Computed values

crystal  symmetry  system  functional  remark  bulk modulus K [GPa]  measured
ordered Hf2Fe2CuRhAl0.5In1.5  Fmm2  -  PET-OMat-S (machine-learned potential)  not the ground state  144  -
LiMgFeO3  Imm2  -  PET-OMat-S (machine-learned potential)  -  134  -
PbTe  Cmcm  -  DFT (LDA)  -  46  PbTe (rock-salt, Fm-3m): bulk modulus = 41 GPa
Nb2MnPd9  P4/mmm  -  PET-OMat-S (machine-learned potential)  -  170  -
diamond cubic elemental tin  -  -  DFT-PBEsol  -  43  bulk modulus = 42.5 GPa (semiconducting form)
ordered Rb2Zr0.5Ti0.5P2  I222  -  PET-OMat-S (machine-learned potential)  -  21  -
AuAg4In  Cmmm  -  DFT-HSE06  -  93  -
SrMoF6  Fm-3m  -  DFT-PBEsol  -  52  -
dicalcium germanate  I4/mmm  pressurized to 16 GPa  DFT-HSE06  -  224  -
Mg6TiS8  Fm-3m  -  SevenNet-l3i5 (machine-learned potential)  -  62  -
Mg3RuPd2InPb2  Amm2  -  PET-MAD-S 1.6 (machine-learned potential)  -  83  -
FeIr4Ni4  I4/mmm  -  PET-OMat-S (machine-learned potential)  -  230  -
Sc3Ag3VSe8  R-3m  -  PET-OMat-S (machine-learned potential)  -  52  -
Sn6Al2PN  C2/m  -  PET-OMat-S (machine-learned potential)  -  53  -
YCuGa  C2/m  -  SevenNet-0 (machine-learned potential)  -  73  -
V5Mo  P-3m1  -  DFT-HSE06  doubtful: it relaxed to a cell whose proportions differ from the given one's by over 8%  216  -
Na2H4InO4Cl  P4/nmm  -  DFT-PBEsol  -  31  -
copper tantalum selenide  I-42m  -  PET-OMat-S (machine-learned potential)  -  65  -
CoPtSi2  Pmc21  -  SevenNet-l3i5 (machine-learned potential)  -  168  -
CaGa2Bi2  P63/mmc  -  MACE-MPA-0 (machine-learned potential)  -  36  -
Sr3ScPt4  P4/mmm  -  DFT-r2SCAN  -  73  -
CuGa2PSe2  I-4m2  -  PET-OMAD-S (machine-learned potential)  -  72  -
LiCuPb2Cl6  R3  -  SevenNet-l3i5 (machine-learned potential)  -  18  -
YAgTe2  C2/m  -  PET-OMAD-S (machine-learned potential)  -  33  -
dilanthanum tritelluride  Fddd  -  PET-OMat-S (machine-learned potential)  -  25  -
TiBi2ScO6  R3  lattice fixed to that of TiBi2FeO6  MACE-MPA-0 (machine-learned potential)  -  101  -
Zr5Ni2Ag  P-4m2  -  SevenNet-0 (machine-learned potential)  -  86  -
Mn3Al2Si  Cmmm  -  DFT-r2SCAN  -  141  -
Li2NbVTe4  P-6m2  -  DFT-PBEsol  -  55  -
Au2AlInO4  R-3m  -  PET-OMat-S (machine-learned potential)  -  136  -
TiTa2VS8  P2/m  -  rVV10  -  43  -
EuNiGa6  P4/mmm  -  DFT-PBEsol  -  83  -